When WP (tungsten phosphide) [P6_3/mmc] (initial structure: wurtzite) is calculated with r2SCAN-L, the near-Fermi-level density of states (DOS, window half-width ≈ 0.2 eV) is 0.969 states/eV per atom, the ⟨vF⟩ is 4.044 10⁵ m/s and the energy per atom referenced to the Pnma structure is 617.0 meV atom⁻¹.
When WPt5 [P-62m] is calculated with DFT-LDA, the near-Fermi-level density of states (DOS, window half-width ≈ 0.2 eV) is 1.077 states/eV per atom.
We ran DFT-LDA on CdRhNiPb [F-43m] and found that its near-Fermi-level density of states (DOS, window half-width ≈ 0.2 eV) is 0.745 states/eV per atom and its ⟨vF⟩ is 4.697 10⁵ m/s.
We ran DFT (PBEsol) on Ti4SiGe3 [Cm] (on the lattice of Sn4SiGe3) and found that its near-Fermi-level density of states (DOS, window half-width ≈ 0.2 eV) is 1.032 states/eV per atom, its spin polarisation of the electronic states near the Fermi level is -0.35 % and its highest spin moment of any atom is 0.475 μB.
When Sr2NiO2F2 [I4/mmm] is calculated with r2SCAN meta-GGA, the near-Fermi-level density of states (DOS, window half-width ≈ 0.2 eV) is 0.260 states/eV per atom, the spin polarisation of the electronic states near the Fermi level is -66.56 % and the highest spin moment of any atom is 1.014 μB.
We ran rVV10 on SnTi2Se6 [C2/m] and found that its near-Fermi-level density of states (DOS, window half-width ≈ 0.2 eV) is 0.270 states/eV per atom.
When HfFeIrIn [F-43m] ((110)-plane biaxial strain: +2.4%) is calculated with OFR2, the near-Fermi-level density of states (DOS, window half-width ≈ 0.2 eV) is 0.265 states/eV per atom, the ⟨vF⟩ is 2.187 10⁵ m/s, the strain-induced change in total energy is 19.50 meV atom⁻¹ and the average in-plane normal stress (+ tensile, − compressive) is 8.057 GPa.
We ran HSE06 hybrid DFT on RuMo5Al2 [P-4m2] and found that its near-Fermi-level density of states (DOS, window half-width ≈ 0.2 eV) is 0.402 states/eV per atom.
When Ni2CuIn4 [I4/mmm] is calculated with HSE06 hybrid DFT (remark: doubtful), the near-Fermi-level density of states (DOS, window half-width ≈ 0.2 eV) is 0.253 states/eV per atom.
We ran rVV10 on ordered HfS0.5Se0.5Te [Pm] and found that its near-Fermi-level density of states (DOS, window half-width ≈ 0.2 eV) is 0.173 states/eV per atom, its shear modulus (VRH average) is 19.91 GPa, its aggregate Young's modulus Y (VRH) is 49.39 GPa and its isotropic Poisson ratio (VRH) is 0.240.
We ran r2SCAN+SOC on V2GeN [P63/mmc] and found that its near-Fermi-level density of states (DOS, window half-width ≈ 0.2 eV) is 0.843 states/eV per atom.
When ZrRuPtZn [Pmmm] is calculated with HISS, the near-Fermi-level density of states (DOS, window half-width ≈ 0.2 eV) is 0.126 states/eV per atom.
When rock-salt ZrN [Fm-3m] (-0.8% biaxial strain in the (111) plane) is calculated with r2SCAN meta-GGA, the near-Fermi-level density of states (DOS, window half-width ≈ 0.2 eV) is 0.320 states/eV per atom, the ⟨vF⟩ is 10.45 10⁵ m/s, the strain-induced change in total energy is 2.043 meV atom⁻¹ and the average in-plane normal stress (+ tensile, − compressive) is -3.546 GPa.
We ran DFT (PBEsol) on PtAu2 [Cmcm] and found that its near-Fermi-level density of states (DOS, window half-width ≈ 0.2 eV) is 0.386 states/eV per atom, its orientationally averaged unscreened plasma frequency is 5.755 eV and its (ρλ)_avg over directions is 12.12 10⁻¹⁶ Ω m².
When ZrRu2Zn [P4/mmm] is calculated with BLYP, the near-Fermi-level density of states (DOS, window half-width ≈ 0.2 eV) is 1.190 states/eV per atom and the ⟨vF⟩ is 2.895 10⁵ m/s.
We ran r2SCAN+SOC on ordered Ta0.5Nb1.5CAs [P3m1] (fixed TaNb3C2P2 cell) and found that its near-Fermi-level density of states (DOS, window half-width ≈ 0.2 eV) is 0.292 states/eV per atom.